Computed values

compound & symmetry & system & functional & result \\
\hline
c-In₂O₃ & - & Li interstitial defect, charge state +1 & r2SCAN meta-GGA & distance from Li to each of its 5th through 6th closest O neighbors 2.66 Å; k_stretch(Li–O) for the 5th–6th nearest O -0.8 eV/Å²; 2nd to 5th shortest Li–In interatomic distance 2.67 Å; Li–In stretching force constant for the 2nd to 5th nearest In atoms 2.6 eV/Å² \\
cassiterite (SnO₂) & - & Li incorporated on the Sn sublattice, charge state -3 & DFT (PBEsol) & d_Li–O (2 nearest O) 2.09 Å; Li–O stretching force constant for the 2 nearest O neighbors 0.3 eV/Å²; 3rd to 6th shortest Li–O interatomic distance 2.14 Å; k_stretch(Li–O) for the 3rd–6th nearest O -0.1 eV/Å² \\
GaInZnO₄ & #160 & Li incorporated on the Zn sublattice, ordered structure, -1 charge state & DFT (PBEsol) & distance between Li and its nearest O neighbour 1.98 Å; Li–O stretching force constant for the nearest O atom 1.3 eV/Å²; 2nd to 4th shortest Li–O interatomic distance 2.02 Å; Li–O stretching force constant for the 2nd to 4th nearest O atoms 0.9 eV/Å²; 5th shortest Li–O interatomic distance 2.56 Å; bond-stretching force constant k between Li and its 5th closest O atom -0.8 eV/Å² \\